Cs₂LiLa(BO₃)₂ (Pbcm) by r²SCAN shifted to the HSE06 gap -> direct optical absorption onset E_onset at 1 μm⁻¹ 6.38 eV, computed E_onset − E_g 0.30 eV, direct optical absorption onset E_onset at 10 μm⁻¹ 7.02 eV, linear absorption coefficient (direct transitions, 589 nm) 0.00 per μm, ideal PCE at 0.5 μm absorber thickness (direct transitions only) 0.0 %
Ca₂MnO₃ (P-3m1) by r²SCAN+U shifted to the HSE06 gap -> direct optical absorption onset E_onset at 1 μm⁻¹ 4.67 eV, computed E_onset − E_g 0.37 eV, direct optical absorption onset E_onset at 10 μm⁻¹ 5.90 eV, linear absorption coefficient (direct transitions, 589 nm) 0.00 per μm, ideal PCE at 0.5 μm absorber thickness (direct transitions only) 0.0 %
BaPbAl₄O₈ (Imm2) by r²SCAN shifted to the HSE06 gap+SOC -> direct optical absorption onset E_onset at 1 μm⁻¹ 5.18 eV, computed E_onset − E_g 0.02 eV, direct optical absorption onset E_onset at 10 μm⁻¹ 5.19 eV, linear absorption coefficient (direct transitions, 589 nm) 0.00 per μm, ideal PCE at 0.5 μm absorber thickness (direct transitions only) 0.0 %
beta-NiB₄O₇ by r²SCAN+U shifted to the HSE06 gap -> direct optical absorption onset E_onset at 1 μm⁻¹ 5.30 eV, computed E_onset − E_g 0.35 eV, direct optical absorption onset E_onset at 10 μm⁻¹ 8.19 eV, linear absorption coefficient (direct transitions, 589 nm) 0.00 per μm, ideal PCE at 0.5 μm absorber thickness (direct transitions only) 0.0 %
RbLi₂BiI₆ (R-3) by r²SCAN+rVV10 shifted to the HSE06 gap -> direct optical absorption onset E_onset at 1 μm⁻¹ 3.82 eV, computed E_onset − E_g 0.13 eV, direct optical absorption onset E_onset at 10 μm⁻¹ 3.83 eV, linear absorption coefficient (direct transitions, 589 nm) 0.00 per μm, ideal PCE at 0.5 μm absorber thickness (direct transitions only) 0.2 %
K2NiF4-type Ba₂SnO₄ by r²SCAN shifted to the HSE06 gap -> direct optical absorption onset E_onset at 1 μm⁻¹ 4.76 eV, computed E_onset − E_g 0.38 eV, direct optical absorption onset E_onset at 10 μm⁻¹ 5.21 eV, linear absorption coefficient (direct transitions, 589 nm) 0.00 per μm, ideal PCE at 0.5 μm absorber thickness (direct transitions only) 0.0 %
CsK2Br3 (P-3m1) by r²SCAN+rVV10 shifted to the HSE06 gap -> direct optical absorption onset E_onset at 1 μm⁻¹ 5.58 eV, computed E_onset − E_g 0.03 eV, direct optical absorption onset E_onset at 10 μm⁻¹ 6.39 eV, linear absorption coefficient (direct transitions, 589 nm) 0.00 per μm, ideal PCE at 0.5 μm absorber thickness (direct transitions only) 0.0 %
NaCeP2O7 (Pnma) by r²SCAN+U shifted to the HSE06 gap -> direct optical absorption onset E_onset at 1 μm⁻¹ 6.76 eV, computed E_onset − E_g 2.04 eV, direct optical absorption onset E_onset at 10 μm⁻¹ 8.24 eV, linear absorption coefficient (direct transitions, 589 nm) 0.00 per μm, ideal PCE at 0.5 μm absorber thickness (direct transitions only) 0.0 %
Rb₂CePd₃F₁₂ (R-3m) by r²SCAN shifted to the HSE06 gap -> direct optical absorption onset E_onset at 1 μm⁻¹ 3.27 eV, computed E_onset − E_g 0.12 eV, direct optical absorption onset E_onset at 10 μm⁻¹ 3.51 eV, linear absorption coefficient (direct transitions, 589 nm) 0.00 per μm, ideal PCE at 0.5 μm absorber thickness (direct transitions only) 2.3 %
RbGdSeS (R3m) by r²SCAN+rVV10 shifted to the HSE06 gap -> direct optical absorption onset E_onset at 1 μm⁻¹ 3.27 eV, computed E_onset − E_g 0.39 eV, direct optical absorption onset E_onset at 10 μm⁻¹ 3.57 eV, linear absorption coefficient (direct transitions, 589 nm) 0.00 per μm, ideal PCE at 0.5 μm absorber thickness (direct transitions only) 2.7 %
PbCd₂Cl₆ (P-31m) by r²SCAN+rVV10 shifted to the HSE06 gap -> direct optical absorption onset E_onset at 1 μm⁻¹ 4.55 eV, computed E_onset − E_g 0.06 eV, direct optical absorption onset E_onset at 10 μm⁻¹ 4.79 eV, linear absorption coefficient (direct transitions, 589 nm) 0.00 per μm, ideal PCE at 0.5 μm absorber thickness (direct transitions only) 0.0 %
CsTl₂AgCl₄ (Cmcm) by r²SCAN+rVV10 shifted to the HSE06 gap -> direct optical absorption onset E_onset at 1 μm⁻¹ 3.73 eV, computed E_onset − E_g 0.05 eV, direct optical absorption onset E_onset at 10 μm⁻¹ 4.34 eV, linear absorption coefficient (direct transitions, 589 nm) 0.00 per μm, ideal PCE at 0.5 μm absorber thickness (direct transitions only) 0.4 %